Crystal  Symmetry  Case  Functional  Remark  Result
Zn2IrSr  R3m  -  GGA-PBEsol  -  lattice constant a 4.336 Å; lattice constant c 15.88 Å
InCa3O  Pm-3m  -  GGA-PBEsol  -  density of states within about 0.4 eV of the Fermi level 0.555 states/eV per atom
Y6As2PTe3  P-1  neutral point defect V_Y (next to 2 As, 1 P and 3 Te), 36-atom supercell  r²SCAN  -  density of states within about 0.4 eV of the Fermi level 0.310 states/eV per atom
Al2In4N3P3  Cm  neutral point defect V_In (next to 1 N and 3 P), 36-atom supercell  r²SCAN+SOC  -  density of states within about 0.4 eV of the Fermi level 0.098 states/eV per atom
TiNbCAs  P-3m1  (11-20) surface, 4.9 Å film  HSE  -  density of states within about 0.2 eV of the Fermi level 0.392 states/eV per atom
SbTeSe  C2/m  -  HSE  -  theoretical band gap 0.55 eV
SnPdLu  P31m  point defect Hf_Lu, 1 out of 9  GGA-PBEsol  -  density of states within about 0.4 eV of the Fermi level 0.351 states/eV per atom
Nb2TiSnS8  C2  point defect Bi_Sn, 1 out of 4  vdW-DF3-opt2  -  density of states within about 0.4 eV of the Fermi level 0.440 states/eV per atom
GaIn2Se3  C2/m  neutral point defect V_In (next to 1 In and 3 Se), 36-atom supercell  r²SCAN+D3(BJ)  -  mean outward shift of the defect site's first shell of neighbours -0.369 Å; largest shift of a host atom 0.840 Å
Ta2GaC MAX phase  P63/mmc  Si substituting for C, 1 in 8  PET-OMAD-S (machine-learned potential)  -  substitution energy 3.48 eV
Ta3KRb2O9  P3m1  -  DFT-LDA  doubtful  hole mass (harmonic mean over directions) 1.393 m_e
Hg2Cd3MgTe6  P3m1  neutral point defect V_Te (next to 4 Hg), 36-atom supercell  r²SCAN  -  mean outward shift of the defect site's first shell of neighbours -0.107 Å; largest shift of a host atom 2.292 Å
Sn2RuY  Cmcm  (001) face, thickness t = 7.4 Å  MS0  -  work function 4.04 eV
RbCeSe2  R-3m  (11-20) surface, 4.3 Å film  GGA-PBEsol  -  largest spin moment on one atom 0.965 μB
Mo5Se8Te2  -  neutral point defect V_Te (site 2 of 2) in a sheet, 30-atom supercell  WC  doubtful  ionization energy 5.17 eV
Zn2GeSiN4  I-4  point defect Bi_Ge, 1 out of 4  WC  doubtful: it includes the strain energy of another functional's geometry  substitution energy 4.29 eV
HgCd4SeTe4  P1  -  PET-MAD-S 1.6 (machine-learned potential)  -  bulk modulus 39 GPa
Ti2ScLiO6  R3  neutral point defect Li_Sc, 40-atom supercell  r²SCAN  -  net spin moment of the cell 2 μB; largest spin moment on one atom 0.478 μB
Ni4Pt5Co  P4/mmm  (110) face, thickness t = 5.7 Å  GGA-PBEsol  -  magnetic moment 0.68 μB per atom
In7N2P3As2  Cm  -  GGA-PBEsol  -  shear modulus (Hill average) 32.01 GPa; Young's modulus (Hill average) 83.95 GPa; Poisson's ratio (Hill average) 0.311; Vickers hardness (empirical estimate) 4.834 GPa
PtRh3La2P4  C222  -  HSE  -  density of states within about 0.4 eV of the Fermi level 0.377 states/eV per atom
IrSbAs  -  (001) slab, ≈9-Å-thick layer with the outermost As substituted by P, indices in the ordered crystal's lattice basis  HSE12  doubtful: this k-mesh is coarse for a metal  work function 4.76 eV
AgPd3Ca2Sb4  P-4m2  neutral point defect Ca_Pd (5-fold site), 30-atom supercell  r²SCAN+SOC  -  density of states within about 0.4 eV of the Fermi level 0.392 states/eV per atom
Ta5W2  R-3m  neutral W-on-Ta antisite (next to 7 Ta and 1 W), 28-atom cell  r²SCAN+SOC  -  density of states within about 0.4 eV of the Fermi level 0.879 states/eV per atom
Ag2MgSiS4  I-42m  neutral point defect Mg_Si, relative to the pure elements, supercell of 32 atoms  DFT-LDA  doubtful: it includes the strain energy of another functional's geometry  formation energy 0.84 eV
BiAu3Ca2  P6/mmm  point defect Zr_Ca (next to 12 Au and 2 Ca), 1 out of 12  HISS  doubtful  density of states within about 0.4 eV of the Fermi level 0.271 states/eV per atom
TlNdS2  R-3m  (11-20) face, thickness t = 4.1 Å  PET-OMat-S (machine-learned potential)  -  surface energy 0.42 J/m²
Al3InSc4N8  R3m  point defect Mg_Sc (site 2 of 4), Mg doping level: 25%  GGA-PBEsol  -  theoretical widest gap near the Fermi level 1.185 eV; theoretical gap between filled and empty levels 0.000 eV
Si2Se  Cmcm  -  PET-MAD-S 1.6 (machine-learned potential)  doubtful: it includes the strain energy of another functional's geometry  formation energy -0.21 eV per atom
AlGa3N3As  Cm  neutral point defect N_As, relative to the pure elements, supercell of 32 atoms  HSE  doubtful: it includes the strain energy of another functional's geometry  formation energy -2.05 eV
CuFeSb2Te2  Pmc2_1  -  GGA-PBEsol  not the ground state  formation energy 0.17 eV per atom
NiWO4  P2/c  Sb substituting for Ni, 1 in 4  HSE  not the ground state; doubtful: it includes the strain energy of another functional's geometry  substitution energy 3.40 eV